According to rev-vdW-DF2//r²SCAN+rVV10, the reaction [C6H5S]* + Ru(tmm)(CO)3 → [C6H5S]Ru(tmm)(CO)2* + CO (Ru(tmm)(CO)3 = tricarbonyl(trimethylenemethane)ruthenium) at a full inhibitor layer of benzenethiol (bound by PhSH + NH2* → C6H5S* + NH3; 3.4 per nm²) on amorphous Si3N4 with 4.3 NH2 and 4.3 NH per nm² (1.16 nm² cell) (remark: not checked against measurements; a higher saddle may lie on the way; an unconfirmed saddle; its edge-sharing tetrahedra may be unusually reactive; one patch of a glass that a learned potential made; the slab has a lower form) has a transition-state energy relative to the separated reactants of 2.76 eV and an activation barrier relative to the adsorbed state of 3.18 eV.

At the optB88-vdW//r²SCAN+rVV10 level, the reaction [C2H3O2]* + Ta(NMe2)5 → NMe2* + [C2H3O2]Ta(NMe2)4 (Ta(NMe2)5 = pentakis(dimethylamido)tantalum) at a full inhibitor layer of acetic acid (bound by AcOH + OH* → C2H3O2* + H2O; 3.4 per nm²) on amorphous SiO2 with 4.1 OH per nm² (1.45 nm² cell) (remark: not checked against measurements; from a constrained structure, not a true saddle; one patch of a glass that a learned potential made; the slab has a lower form) shows a transition-state energy relative to the separated reactants of 1.13 eV and an activation barrier relative to the adsorbed state of 2.17 eV.

At the rev-vdW-DF2//r²SCAN+rVV10 level, the reaction [C2H5O]* + Mo(CO)6 → [C2H5O]Mo(CO)5* + CO at a full inhibitor layer of ethanol (bound by EtOH → C2H5O* + ½ H2; 5.9 per nm²) on Mo (110), bare (1.54 nm² surface unit cell) (remark: not checked against measurements; the top may be a constrained point on the way into the layer) shows a transition-state energy relative to the separated reactants of 1.81 eV.

According to r²SCAN on r²SCAN+rVV10 geometries, the reaction Hf-O + CH3OH → Hf-OCH3 + H-O of one molecule with one Hf-O bond in a-HfO2 (a single typical 2.2 Å bond between the attacked Hf (bound to 8 O) and the leaving O (bound to 3 Hf, angles to the bond 103° and 144°)) (remark: barely checked against measurements; a learned potential made the glass; other bonds change too; probably about 0.2 eV too low, to judge by coupled cluster on molecules; the search is unsure in glasses with a metal; the attacked bond doesn't fully break) has a transition state energy ETS (referenced to the free gas and pristine glass) of 4.88 eV.

According to optB88-vdW//r²SCAN+rVV10, the reaction Ru(EtCp)(dmpd) → C14H19Ru* + H* (by C-H scission; Ru(EtCp)(dmpd) = (2,4-dimethylpentadienyl)(ethylcyclopentadienyl)ruthenium) at a full inhibitor layer of butanethiol (bound by BuSH → C4H9S* + ½ H2; 5.7 per nm²) on Ru (0001), bare (1.57 nm² surface unit cell) (remark: not checked against measurements; a surface atom is drawn up, over an unknown barrier; from a constrained structure, not a true saddle) has a transition-state energy relative to the separated reactants of 4.54 eV, an activation barrier relative to the adsorbed state of 5.24 eV and a change in transition-state energy due to the inhibitor (inhibited − uninhibited, most favorable site on each) of 5.58 eV.

According to r²SCAN+rVV10, the reaction Hf(NO3)4 → HfN4O12* (with its ring open) at a full inhibitor layer of acetic acid (bound by AcOH → C2H3O2* + ½ H2; 7.4 per nm²), less one molecule per cell, on bare W(110) (1.48 nm² cell) (remark: not checked against measurements; a higher saddle may lie on the way; an unconfirmed saddle; the inhibitors move aside, over an unknown barrier) has a transition-state energy relative to the separated reactants of -1.45 eV.

At the optB88-vdW//r²SCAN+rVV10 level, the reaction O-H* + MoO2Cl2 → O-MoO2Cl* + HCl at a full inhibitor layer of pivalic acid (bound by tBuCOOH + OH* → C5H9O2* + H2O; 3.6 per nm²) on amorphous Al2O3 with 7.2 OH/nm² (1.11 nm² surface unit cell) (remark: not checked against measurements; a higher saddle may lie on the way; from a constrained structure, not a true saddle; one patch of a glass that a learned potential made; the slab has a lower form; the true top may be higher) shows a transition-state energy relative to the separated reactants of 2.30 eV and an activation barrier relative to the adsorbed state of 2.71 eV.